At the PBEsol level, SiTaW [Ima2] shows a heat of formation of -0.4 eV/atom.

According to HISS, Sc3S2 [R-3m] has a calculated E_gap of 0.0 eV.

At the HSE06 level, PtS7SeSn3 [Cm] shows a calculated width of the largest electronic gap close to E_F of 1.703 eV and a calculated energy separation between the highest filled and lowest empty states of 1.703 eV.

At the rev-vdW-DF2 level, PtSe8Sn2Ta [P3m1] shows a heat of formation of -0.4 eV/atom.